Computed values

compound & symmetry & system & method & remark & result \\
\hline
RuCo2Pt2Al5 & Amm2 & - & PET-OMat-S (machine-learned potential) & - & shear modulus (Hill average) 77.66 GPa; Young's modulus (Hill average) 203.9 GPa; highest zone-centre vibration of the computed cell 363.2 cm⁻¹; Poisson's ratio (Hill average) 0.313; longitudinal speed of sound in a polycrystal 5.534 km/s; transverse speed of sound in a polycrystal 2.888 km/s \\
Y2C3N6 & C2/m & Ge dopant on a C site (site 1 of 2), sublattice concentration 1/9 & SCAN+rVV10 & doubtful: it includes the strain energy of another functional's geometry & substitution energy 3.08 eV \\